Within r²SCAN, FePdCu (C2/m) is found to have a field gradient Vzz (Fe) of -2.90 ×10²¹ V/m², a field gradient's asymmetry (Fe) of 0.34, a field gradient Vzz (Pd) of -2.13 ×10²¹ V/m², a field gradient's asymmetry (Pd) of 0.85, a quadrupole coupling size (Pd) of 34.0 MHz and a highest NQR line (Pd) of 9.22 MHz.

Within r²SCAN, SrZnOS (Cmc2<sub>1</sub>) is found to have an energy above hull of 9 meV/atom, a cohesive energy of 4.31 eV/atom and a density of 4.28 g/cm³.

Within r²SCAN+rVV10, Ta<sub>2</sub>PtSe<sub>6</sub> (C2/m) is found to have a states at the Fermi level of 0.31 per eV per atom.

Within r²SCAN+rVV10, Rb2K3O3 (Cm) is found to have a theoretical whole band gap of the insulating spin of 1.39 eV.

Sr<sub>3</sub>CdRhO<sub>6</sub> (R-3c) was studied in r²SCAN, where its energy of formation equals -2.23 eV/atom.

Within r²SCAN, Rb<sub>3</sub>CaMg<sub>2</sub>F<sub>9</sub> (P-3m1) is found to have a mean Bader charge (Rb) of 0.89 e, a mean Bader charge (Ca) of 1.66 e, a mean Bader charge (Mg) of 1.80 e and a mean Bader charge (F) of -0.88 e.

Within r²SCAN+rVV10, USn<sub>2</sub>Se<sub>4</sub> (Pbam) is found to have an electron mass (along b) of 1.6 m_e, an electron mass (along c) of 2.1 m_e and an electron mass (along a) of 4.3 m_e.

AuAsO4 (Cc) was studied in r²SCAN+rVV10, where its field gradient Vzz (As) equals 7.38 ×10²¹ V/m², its field gradient's asymmetry (As) equals 0.59, its quadrupole coupling size (As) equals 55.5 MHz and its highest NQR line (As) equals 29.3 MHz.

Within r²SCAN+U, Sr<sub>2</sub>La<sub>2</sub>CoFeO<sub>8</sub> (Pm) is found to have a density of 6.18 g/cm³.

Within r²SCAN, Y<sub>3</sub>Pd<sub>3</sub>Ga<sub>8</sub> (C2/m) is found to have an absorption of a small sphere in water (400 to 700 nm) of 15 μm²/μm³ and an absorption of a small sphere in water (700 to 1350 nm) of 4.0 μm²/μm³.

Within r²SCAN, Hf<sub>2</sub>NbBi (P4/mmm) is found to have a reflectance (450 nm) of 48 %, a reflectance (550 nm) of 49 %, a reflectance (633 nm) of 52 % and a reflectance (650 nm) of 52 %.

Within HSE, NaLiPr<sub>2</sub>Te<sub>4</sub> (P2/m) (remark: 4f levels left out) is found to have a theoretical least direct gap of 1.53 eV, a theoretical band gap with spin-orbit coupling of 1.27 eV and a theoretical least direct gap with spin-orbit coupling of 1.27 eV.

CoFe<sub>2</sub>(AsO<sub>4</sub>)<sub>2</sub>(OH)<sub>2</sub>·4H<sub>2</sub>O (P2<sub>1</sub>/c) was studied in r²SCAN+U, where its field gradient Vzz (Co) equals 9.73 ×10²¹ V/m², its field gradient's asymmetry (Co) equals 0.44, its quadrupole coupling size (Co) equals 98.8 MHz, its highest NQR line (Co) equals 20.7 MHz, its field gradient Vzz (Fe) equals 1.93 ×10²¹ V/m² and its field gradient's asymmetry (Fe) equals 0.99.

Within r²SCAN, Sr<sub>2</sub>Cu<sub>4</sub>AlSi (P-3m1) is found to have an electrons per atom (filled shells, Cu 3d) of 9.8, a band centre from the Fermi level (filled shells, Cu 3d) of -3.49 eV, an electrons per atom (filled shells, Al 3p) of 3.1, a band centre from the Fermi level (filled shells, Al 3p) of -2.55 eV, an electrons per atom (filled shells, Si 3p) of 3.9 and a band centre from the Fermi level (filled shells, Si 3p) of -3.14 eV.

SrAg2As2 (I4/mmm) was studied in r²SCAN, where its interband ε2 (0.5 eV) equals 20, its interband ε2 (0.75 eV) equals 14, its interband ε2 (1 eV) equals 13, its interband ε2 (1.25 eV) equals 14, its interband ε2 (1.5 eV) equals 15 and its interband ε2 (2 eV) equals 12.

Within r²SCAN, Ta<sub>2</sub>MnRh (P4/mmm) is found to have an interband ε2 (0.5 eV) of 52, an interband ε2 (0.75 eV) of 37, an interband ε2 (1 eV) of 37, an interband ε2 (1.25 eV) of 29, an interband ε2 (1.5 eV) of 25 and an interband ε2 (2 eV) of 29.

Cs3AcNb2O8 (P-3m1) was studied in r²SCAN, where its energy of formation equals -2.81 eV/atom.

Within r²SCAN, BaEu2PtO5 (P-4b2) is found to have a plasma frequency of 0.63 eV, a rms Fermi velocity of 0.65 ×10⁵ m/s, a resistivity times mean free path of 87.9 ×10⁻¹⁶ Ω m², a lowest plasma frequency of 0.49 eV, a highest plasma frequency of 0.85 eV and a resistivity times mean free path along best axis of 53.6 ×10⁻¹⁶ Ω m².

Within r²SCAN, ZrCrCo (Amm2) is found to have a magnetisation of 0.58 T and a spin polarisation at Fermi level of -4 %.

Within r²SCAN+rVV10 shifted to the HSE06 gap, CsLaZnSe<sub>3</sub> (Cmcm) is found to have a refractive index at 589 nm (along a) of 2.44, a refractive index at 589 nm (along b) of 2.30 and a refractive index at 589 nm (along c) of 2.45.

Na<sub>4</sub>NdSm<sub>3</sub>Se<sub>8</sub> (R-3m) was studied in r²SCAN+rVV10, where its distance to the next valence band equals 0.00 eV.

LiMnNiGe (F-43m) was studied in r²SCAN, where its states at the Fermi level equals 0.17 per eV per atom.

K<sub>2</sub>Be<sub>2</sub>O<sub>3</sub> (P2<sub>1</sub>/c) was studied in r²SCAN, where its hole mass (at 2° from c) equals 1.2 m_e, its hole mass (along b) equals 3.6 m_e and its hole mass (at 2° from the normal to the bc plane) equals 5.7 m_e.

CrRh<sub>12</sub>Zn<sub>3</sub> (P4/mmm) was studied in r²SCAN, where its mean Bader charge (Cr) equals 1.05 e, its mean Bader charge (Rh) equals -0.22 e and its mean Bader charge (Zn) equals 0.54 e.